First-principles data

With r²SCAN-L, we obtain for Sn2Cu2Ca [No. 63] a calculated band gap of 0.00 eV.